First-principles data

formula, symmetry, system, method, remark, result
sphalerite (ZnS), -, "Zn-vacancy-assisted migration of Zn-site In, path: the lowest for long-range travel, charge -1", HSE06, a rival form or path lies close; not checked against measurements, "ΔV_m (> 0 if the migration barrier rises under compression) 3.3 Å³; lowest slope of migration energy vs. tensile biaxial strain in the (001) plane among hop orientations -43 meV/%; highest slope of migration energy vs. tensile biaxial strain in the (001) plane among hop orientations 47 meV/%; minimum strain derivative of the migration barrier over orientations, uniaxial stress along [110] (tensile strain positive) -24 meV/%; largest (most positive) strain coefficient of the migration energy among orientations, under uniaxial tension along [110] 44 meV/%"
hcp Co, -, "Co-vacancy-assisted migration of Co-site W, path: the lowest for long-range travel", RPBE, this method missed its lab check, "ΔV_m (> 0 if the migration barrier rises under compression) 1.4 Å³; rate of change of the diffusion barrier with equibiaxial tensile strain in the (001) plane -25 meV/%; minimum strain derivative of the migration barrier over orientations, uniaxial stress along [100] (tensile strain positive) -38 meV/%; largest (most positive) strain coefficient of the migration energy among orientations, under uniaxial tension along [100] 49 meV/%"
CuAu-I ordered InGaAs2, P-4m2, "Pt migration by the interstitial mechanism, an ordered alloy, path: the lowest for long-range travel, charge 0", HSE06, a rival form or path lies close; not checked against measurements, "ΔV_m (> 0 if the migration barrier rises under compression) -1.4 Å³; rate of change of the diffusion barrier with equibiaxial tensile strain in the (001) plane 23 meV/%; smallest (signed) strain coefficient of the migration barrier over all orientations, uniaxial tension along tetragonal [100] -20 meV/%; max. dE_m/dε over orientations (uniaxial stress ∥ [100], tetragonal cell, tensile ε > 0) 43 meV/%"
fluorite CaF₂, -, "S hopping between interstitial positions, path: the lowest for long-range travel, charge +2", r2SCAN, a rival form or path lies close; not checked against measurements, "ΔV_m (> 0 if the migration barrier rises under compression) 4.4 Å³; lowest slope of migration energy vs. tensile biaxial strain in the (001) plane among hop orientations -60 meV/%; highest slope of migration energy vs. tensile biaxial strain in the (001) plane among hop orientations -17 meV/%; minimum strain derivative of the migration barrier over orientations, uniaxial stress along [110] (tensile strain positive) -97 meV/%; largest (most positive) strain coefficient of the migration energy among orientations, under uniaxial tension along [110] 66 meV/%"
rhombohedral LaAlO₃, R-3c, "Pd hopping between interstitial positions, path: the lowest for long-range travel, charge +2", r2SCAN, "rough, as the host's stress is far from linear; depends on the cell's size; not checked against measurements", "ΔV_m (> 0 if the migration barrier rises under compression) 4.8 Å³; rate of change of the diffusion barrier with equibiaxial tensile strain in the (001) plane -214 meV/%; minimum strain derivative of the migration barrier over orientations, uniaxial stress along [100] (tensile strain positive) -224 meV/%; largest (most positive) strain coefficient of the migration energy among orientations, under uniaxial tension along [100] 40 meV/%"
Nb, Im-3m, "Mg migration by the vacancy mechanism, path: the lowest for long-range travel, on Nb's site, paired with a vacancy of Nb", RPBE, a rival form or path lies close; the same calculation in PBEsol missed its lab check, "ΔV_m (> 0 if the migration barrier rises under compression) -0.1 Å³; lowest slope of migration energy vs. tensile biaxial strain in the (110) plane among hop orientations -72 meV/%; highest slope of migration energy vs. tensile biaxial strain in the (110) plane among hop orientations 57 meV/%; minimum strain derivative of the migration barrier over orientations, uniaxial stress along [100] (tensile strain positive) -8 meV/%; largest (most positive) strain coefficient of the migration energy among orientations, under uniaxial tension along [100] 5 meV/%"
3C-SiC, F-43m, "Pt migration by the interstitial mechanism, path: the lowest for long-range travel, charge +2", PBEsol, a rival form or path lies close; not checked against measurements, "ΔV_m (> 0 if the migration barrier rises under compression) -4.5 Å³; lowest slope of migration energy vs. tensile biaxial strain in the (001) plane among hop orientations -106 meV/%; highest slope of migration energy vs. tensile biaxial strain in the (001) plane among hop orientations 325 meV/%; minimum strain derivative of the migration barrier over orientations, uniaxial stress along [110] (tensile strain positive) -119 meV/%; largest (most positive) strain coefficient of the migration energy among orientations, under uniaxial tension along [110] 301 meV/%"
WC-type TaN, -, "Ta-vacancy-assisted migration of Ta-site Sn, path: the lowest for long-range travel", r2SCAN, a rival form or path lies close; not checked against measurements, "ΔV_m (> 0 if the migration barrier rises under compression) 2.6 Å³; rate of change of the diffusion barrier with equibiaxial tensile strain in the (001) plane -121 meV/%; minimum strain derivative of the migration barrier over orientations, uniaxial stress along [100] (tensile strain positive) -112 meV/%; largest (most positive) strain coefficient of the migration energy among orientations, under uniaxial tension along [100] 68 meV/%"
cubic InP, F-43m, "In-vacancy-assisted migration of In-site Hf, path: the lowest for long-range travel, charge -2", PBEsol, the same calculation in r2SCAN missed its lab check, "ΔV_m (> 0 if the migration barrier rises under compression) 3.3 Å³; lowest slope of migration energy vs. tensile biaxial strain in the (001) plane among hop orientations -50 meV/%; highest slope of migration energy vs. tensile biaxial strain in the (001) plane among hop orientations 47 meV/%; minimum strain derivative of the migration barrier over orientations, uniaxial stress along [110] (tensile strain positive) -29 meV/%; largest (most positive) strain coefficient of the migration energy among orientations, under uniaxial tension along [110] 42 meV/%"
BN, F-43m, "Fe hopping between interstitial positions, path: the lowest for long-range travel, charge 0", HSE06, a rival form or path lies close; not checked against measurements, "ΔV_m (> 0 if the migration barrier rises under compression) 1.1 Å³; lowest slope of migration energy vs. tensile biaxial strain in the (001) plane among hop orientations -103 meV/%; highest slope of migration energy vs. tensile biaxial strain in the (001) plane among hop orientations 32 meV/%; minimum strain derivative of the migration barrier over orientations, uniaxial stress along [110] (tensile strain positive) -231 meV/%; largest (most positive) strain coefficient of the migration energy among orientations, under uniaxial tension along [110] 127 meV/%"
fcc Ni, -, "Ni-vacancy-assisted migration of Ni-site Pd, path: the lowest for long-range travel", PBEsol, a rival form or path lies close; the same calculation in RPBE missed its lab check, "ΔV_m (> 0 if the migration barrier rises under compression) 1.1 Å³; lowest slope of migration energy vs. tensile biaxial strain in the (111) plane among hop orientations -54 meV/%; highest slope of migration energy vs. tensile biaxial strain in the (111) plane among hop orientations 11 meV/%; minimum strain derivative of the migration barrier over orientations, uniaxial stress along [100] (tensile strain positive) -90 meV/%; largest (most positive) strain coefficient of the migration energy among orientations, under uniaxial tension along [100] 39 meV/%"
quartz-type GeO₂, -, "S hopping between interstitial positions, path: the lowest for long-range travel, charge +2", PBEsol, a rival form or path lies close; not checked against measurements, "ΔV_m (> 0 if the migration barrier rises under compression) -5.1 Å³; rate of change of the diffusion barrier with equibiaxial tensile strain in the (001) plane 1 meV/%; minimum strain derivative of the migration barrier over orientations, uniaxial stress along [100] (tensile strain positive) -24 meV/%; largest (most positive) strain coefficient of the migration energy among orientations, under uniaxial tension along [100] 14 meV/%"